Computed values

Formula	Space group	System	Method	Remark	Result
the gas-phase dissociation MoHCl4 → MoHCl3 + Cl	-	-	CCSD(T)//ωB97X-D3(BJ)	not checked against measurements	bond dissociation energy at 0 K 2.28 eV
parallel-plate capacitor of wurtzite-type Al0.67Sc0.33N(0001) with both Pt(111) plates grounded	-	8 cation planes thick, ordered alloy with zigzag chains of the rarer cation, fcc Pt strained to fit the film, single domain, with 1 N added for each outermost cation at its top interface, polarized away from the top interface	r2SCAN+rVV10	the same calculation in HSE06 missed its lab check; an interface reacted	electron injection barrier at the electrode from which the polarization points away 2.25 eV; electron SBH at the interface on the head side of the polarization vector 2.12 eV; hole injection barrier at the electrode from which the polarization points away 1.02 eV; hole SBH at the interface on the head side of the polarization vector 1.15 eV
low-density a-InGaZnO4 (ρ = 5.24 g/cm³)	-	H atom (neighbours Ga at 1.61 Å (which has 3 O), In at 2.25 Å (5 O); nearest O at 2.68 and 2.69 Å; H at 2.23 Å) at an O vacancy holding two H (charge 0; as two H on metals; the missing O was bonded to 2 In and 1 Ga; nearest metals Ga at 1.8 Å, In at 2.3 Å, In at 2.4 Å, Ga at 3.2 Å and Ga at 3.4 Å)	HSE06 on r2SCAN geometries	such values missed their lab check, which had only other elements; a learned potential made the glass	²H quadrupole coupling constant C_Q 0.072 MHz; electric field gradient asymmetry parameter 0.14
BCl3 on Co(0001)	-	-	rev-vdW-DF2	-	d_min(Cl–Co), adsorbate Cl to surface Co 2.37 Å; d_min(B–Co), adsorbate B to surface Co 2.21 Å; intra-adsorbate Cl–B bond length 1.90 Å
bare molybdenum(110)	-	reaction Mo(MeCp)(CO)2(NO) → O* + C8H7MoNO2* (Mo(MeCp)(CO)2(NO) = dicarbonyl(methylcyclopentadienyl)(nitrosyl)molybdenum), 1.12 nm² cell, gas at 10 Pa	transition-state theory on r2SCAN+rVV10	this method missed its lab check on sticking probabilities; the adsorbed molecule has a nearly broken bond	log10 of the net rate per site in s⁻¹ at 150 °C, ignoring competing reactions 4.2; log10 of the net rate per site in s⁻¹ at 250 °C, ignoring competing reactions 4.2; log10 of the net rate per site in s⁻¹ at 350 °C, ignoring competing reactions 4.1; log10 of the net rate per site in s⁻¹ at 450 °C, ignoring competing reactions 4.1
indium-doped wurtzite AlN (16.7% of cation sites)	-	(0001) film at +1% biaxial strain, one quasi-random Al40In8N48 cell	DFT-r2SCAN	not checked against measurements	longitudinal wave velocity along the c axis at constant electric displacement 9.39 km/s
single Mo adatom on the Ta(110) surface alloy with 25 at.% Cu in the outermost layer	-	-	transition-state theory on RPBE with r2SCAN+rVV10's prefactor	not checked against measurements; the added element's arrangement is assumed	single-path hopping rate in the most favorable direction at 25 °C 1.2e-07 s⁻¹; single-path hopping rate in the most favorable direction at 100 °C 0.0010 s⁻¹; single-path hopping rate in the most favorable direction at 250 °C 33 s⁻¹; single-path hopping rate in the most favorable direction at 400 °C 10000 s⁻¹
β-Ga2O3	C2/m	C on O's site next to Ge on Ga's site, charge +1, on the O site with 3 Ga at 1.84 to 1.94 Å and the Ga site with 4 O at 1.84 to 1.87 Å	DFT-r2SCAN	such values missed their lab check, which had only other elements	Ga 2p binding energy shift relative to defect-free bulk in the initial-state approximation (single atom 2.4 Å from the defect centre) 0.18 eV; Ga 2p binding energy shift relative to defect-free bulk in the initial-state approximation (single atom 2.6 Å from the defect centre) 0.14 eV; initial-state E_B(defective) − E_B(pristine) for Ga 2p, averaged over 2 atoms 3.1 Å from the defect center 0.78 eV; Ga 2p binding energy shift relative to defect-free bulk in the initial-state approximation (single atom 3.8 Å from the defect centre) 0.82 eV; Ga 2p binding energy shift relative to defect-free bulk in the initial-state approximation (single atom 3.9 Å from the defect centre) 0.39 eV
gaseous Ga(SiH3)3	-	name: tris(silyl)gallium	B2GP-PLYP-D3(BJ)//ωB97X-D3(BJ)	not checked against measurements	vertical ionization energy 8.99 eV; adiabatic ionization energy 8.14 eV; vertical electron affinity 1.08 eV; AEA 1.36 eV; vertical detachment energy of the anion 1.90 eV
gas-phase dissociative electron attachment e⁻ + ZnMe(SiCl3) → ZnMe⁻ + SiCl3	-	-	PBE0-D3(BJ)//ωB97X-D3(BJ)	not checked against measurements	0 K thermochemical limit for the reaction 2.24 eV
Ta2V3Si	P63/mmc	r2SCAN structure	HSE06 + Boltzmann transport with a constant mean free path	the same calculation in r2SCAN missed its lab check	ordinary Hall effect (OHE) coefficient in a weak a-axis magnetic field at 295 K (negative for electrons) 4.39 ×10⁻¹⁰ m³/C; normal Hall coefficient at 295 K in a weak magnetic field parallel to c (negative for n-type conduction) -4.78 ×10⁻¹⁰ m³/C; 295 K ordinary Hall coeff. (low field, avg. over directions, − for electrons, + for holes) 1.33 ×10⁻¹⁰ m³/C
sapphire (alumina)	-	C interstitial, charge +4, no free-carrier scattering, 1e20 defects/cm³, averaged over directions	PBEsol (partly with r2SCAN force constants) + T-matrix and Boltzmann transport	the same calculation in r2SCAN missed its lab check on dopants that give free carriers; the defect's scattering is probably a little low	lattice thermal conductivity suppression (1 − κ_L/κ_L,0) at room temperature 25 %; defect contribution to the thermal resistivity at room temperature 9.1 m K/kW
SiO2/4H-SiC (polar faces)	-	model's 83 C atoms bonded to four Si in the 4H-SiC in a stack	PBEsol on HSE06 geometries	atoms' shifts narrowly missed their lab check; one small model of the interface	mean initial-state C 1s binding-energy shift (relative to the mean line inside the 4H-SiC) -0.01 eV; lowest initial-state C 1s binding-energy shift (relative to the mean line inside the 4H-SiC) -1.46 eV; highest initial-state C 1s binding-energy shift (relative to the mean line inside the 4H-SiC) 0.46 eV
W(110) whose terrace holds 3.5 F atoms per nm²	-	etch step *WOF3 + *F → WOF4(g) (the W is an adatom, and takes F from the terrace), 1.13 nm² cell	transition-state theory on rev-vdW-DF2//r2SCAN+rVV10	not checked against measurements; a higher saddle may lie on the way; the products lie above the transition state	base-10 logarithm of the rate constant over the barrier, in s⁻¹, at 25 °C -4.0; base-10 logarithm of the rate constant over the barrier, in s⁻¹, at 250 °C 3.0; base-10 logarithm of the rate constant over the barrier, in s⁻¹, at 600 °C 6.7
Rh_1 on monolayer MoS2	-	-	r2SCAN+rVV10	this method missed its lab check on metal adatoms	ΔE_ads from the free atom (negative = exothermic) -2.976 eV
alpha-quartz silica	-	defect pair of substitutional C on the O site and substitutional P on the Si site, charge +1, spin 1, about C1 symmetry, nucleus: O with 1 P at 1.53 Å and 1 Si at 1.68 Å, 2.66 Å from the atom with the most spin	r2SCAN on HSE06 geometries	in a test radical the isotropic part was over 25% off the all-electron value	isotropic part of the ¹⁷O hyperfine tensor -10.3 MHz; electron–nuclear dipolar coupling constant T for ¹⁷O (A∥ = A_iso + 2T) -4.52 MHz
antipolar orthorhombic (Pbca) ZrO2 doped with 12.5 cat.% C	-	stress-free, one quasi-random Zr28C4O64 cell	HSE06 on r2SCAN+rVV10 geometries	not checked against measurements	energy difference from the monoclinic phase, E − E_monoclinic 84.8 meV per formula unit
polar Pca2₁ phase of HfO2 with 6.25 cat.% Dy and compensating vacancies on 1.56% of O sites	-	stress-free, one quasi-random Hf30Dy2O63 cell	DFT-HSE06	not checked against measurements	lattice constant a 5.262 Å; unit-cell dimension along the b axis 5.051 Å; lattice parameter c 5.092 Å
reaction Rh(Me-amd)* → Rh(CH3NC(CH3)NCH2)* + H* on Rh(111)	-	Me-amd: N,N'-dimethylacetamidinate	RPBE//rev-vdW-DF2	-	forward barrier E_a,fwd, referenced to the adsorbed reactant 0.82 eV
3-layer stack of MoSi2N4 in AbBcBbA BcCaCcB AbBcBbA stacking	-	sites lettered from the bottom, anions in capitals	rev-vdW-DF2 with spin-orbit coupling	not checked against measurements	fraction of the CBM state localized on layer 2 from the bottom 100 %; fraction of the CBM state localized on layer 3 from the bottom 0.00 %
cubic gold (Au)	Fm-3m	hop of a single Co impurity into an adjacent Au vacancy, 2.92 Å jump with fractional vector 0, 0.5, 0.5	DFT-PBEsol	not checked against measurements	migration barrier 0.74 eV
AlN constrained to the flat-layered hexagonal structure with Sc (41.7% of total cations) progressively filling consecutive cation layers stacked along [0001]	-	stress-free, Al28Sc20N48 cell	HSE06 on r2SCAN+rVV10 geometries	not checked against measurements	E − E_wz 6.9 meV per formula unit
gas-phase dissociative electron attachment e⁻ + Ti(vinyl)Cl3 → Ti(vinyl)Cl2⁻ (rearranged) + Cl	-	-	B2GP-PLYP-D3(BJ)//ωB97X-D3(BJ)	not checked against measurements	0 K thermochemical limit for the reaction 2.71 eV
an adatom of Se on free-standing monolayer 2H-MoSe2	-	-	rev-vdW-DF2	not checked against measurements	binding energy of the free neutral atom to the sheet (positive if bound) 1.51 eV
orthorhombic AgPd2Ca2	Immm	r2SCAN structure, axes a < b < c	r2SCAN with spin–orbit coupling + Boltzmann transport with a constant relaxation time	the same calculation in r2SCAN missed its lab check on Hall coefficients for a constant mean free path	ordinary Hall effect (OHE) coefficient in a weak a-axis magnetic field at 295 K (negative for electrons) -2.32 ×10⁻¹⁰ m³/C; ordinary Hall coefficient R_0 at 295 K in a weak field parallel to b (negative for electron-like carriers) -4.01 ×10⁻¹⁰ m³/C; normal Hall coefficient at 295 K in a weak magnetic field parallel to c (negative for n-type conduction) -1.26 ×10⁻¹⁰ m³/C; 295 K ordinary Hall coeff. (low field, avg. over directions, − for electrons, + for holes) -2.53 ×10⁻¹⁰ m³/C
single Ag adatom at a densely packed step edge of Cu(100)	-	-	transition-state theory on PBEsol with r2SCAN+rVV10's prefactor	the same calculation in r2SCAN+rVV10 missed its lab check on barriers	terrace diffusion hop rate per path at 25 °C 48000 s⁻¹; terrace diffusion hop rate per path at 100 °C 1.7e+06 s⁻¹; terrace diffusion hop rate per path at 250 °C 9.7e+07 s⁻¹; terrace diffusion hop rate per path at 400 °C 9.1e+08 s⁻¹
cyclo[CCCH2CH2CCCH2CH] adsorbed on Ir(111)	-	-	RPBE//rev-vdW-DF2	the same calculation in rev-vdW-DF2 missed its lab check	ΔE_f [CH4(g)/H2(g) reference] 9.98 eV
cubic silver (Ag)	Fm-3m	In_Ag at the unstable stacking fault along the 1/6[11-2] slip path on (111)	DFT-r2SCAN	not checked against measurements	ΔE_seg (site adjacent to the fault plane, nearest position, negative = segregation favored) -0.024 eV; change in fault energy per 1% of sites, estimated for a dilute random solid solution -0.1 mJ/m²
CoSi	P213	free-standing 1.1 nm thick (100) film, 20 atomic layers, both faces Co/Si-terminated and cut 0.87 Å above the next Co/Si layer, with 5.2 O atoms/nm² adsorbed in an ordered layer on the top face, 300 K, current along the more conductive in-plane <100> axis	DFT-r2SCAN	not checked against measurements; magnetic here, unlike the bulk, perhaps spuriously; for the clean film: functionals differ widely on its moments	fraction of the adsorbate-free film's ballistic conductance along the same lattice direction 0.809
zircon-type hafnium silicate	-	H interstitial, charge 0, spin 1/2, about C2 symmetry, nucleus: O with 1 Si at 1.64 Å and 2 Hf at 2.12 to 2.29 Å, 1.92 Å from the atom with the most spin, mean of 2 alike	DFT-HSE06	this charge is never the stable one	isotropic part of the ¹⁷O hyperfine tensor -52.9 MHz; electron–nuclear dipolar coupling constant T for ¹⁷O (A∥ = A_iso + 2T) -19.9 MHz; ¹⁷O quadrupole coupling constant -2.68 MHz; asymmetry parameter η 0.54; local spin population from Voronoi analysis 0.111 electrons; s contribution to the site's PAW-sphere spin magnetisation 0.007 electrons
Tc + Ag system (two neutral atoms in free space)	-	lowest electronic state found, relative to the separate atoms	scalar-relativistic PBE0	not checked against measurements	V(r = 0.8 Å) 562.1 eV; V(r = 0.9 Å) 334.0 eV; V(r = 1 Å) 205.1 eV; V(r = 1.1 Å) 129.3 eV; V(r = 1.2 Å) 83.18 eV; V(r = 1.3 Å) 54.20 eV
bare Si(100), with buckled dimers (p(2×2))	-	Zr atom (bonded to 4 Cl, and to 2 Si of the surface) of intact adsorbed ZrCl4, coverage 0.85 per nm²	PBEsol ΔSCF on r2SCAN+rVV10 geometries	not checked against measurements; partly dissociated, with a bond stretched by over 18%; at best metastable, as a reacted form is lower; less sure, as electrons probably drifted into a level that the hole pulls down; less sure for a transition metal in a compound	Zr 3d5/2 XPS peak shift in binding energy, referenced to Zr with 4 bonded Cl neighbours in ZrCl4 vapour -3.40 eV